Computed values

## CdAuKS2 (space group No. 13), uniaxial strain ε = +1% along [100]
hybrid DFT (HSE06) results
mean electron mass: 0.41 m_e

## iodine trichloride (space group No. 2), 1.5 GPa
HSE06+D3 results
remark: doubtful
mean electron mass: 0.55 m_e

## CO2 (space group P42/mnm)
r2SCAN+D3(BJ) results
mean electron mass: 0.70 m_e

## Sr5Ge3O8 (space group No. 107)
DFT (LDA) results
mean electron mass: 0.40 m_e

## Al6Si5 (space group R-3c)
MVS results
mean electron mass: 0.58 m_e

## Au2CaGeS2Se2 (space group No. 5), -1.2% equibiaxial strain in (100)
HSE06+D3 results
mean electron mass: 0.29 m_e

## niobium pentafluoride (space group No. 85), 3 GPa
HSE06+D3 results
mean electron mass: 2.64 m_e

## fcc argon, 8 GPa
rMGGAC results
mean electron mass: 0.47 m_e
measured: Ar (solid, Fm-3m) at ambient pressure: electron mass 0.5 m_e (from Wannier series of Xe impurity, impurity exciton spectra)

## C3I3N3 (space group R-3c), at 1.5 GPa
DFT (LDA) results
mean electron mass: 0.70 m_e

## perovskite bismuth indate (space group No. 33), +1.6% axial strain along [010] at fixed cross-section
DFT-PBEsol results
mean electron mass: 0.97 m_e

## Sn3Ge3Cl16 (space group No. 1)
r2SCAN+rVV10 results
mean electron mass: 1.62 m_e

## MgZnMo2O8 (space group P2), +2.25% shear strain between [010] and [001]
AM05 results
remark: doubtful: the differences between the cells may be largely numerical noise or rounding
mean electron mass: 1.30 m_e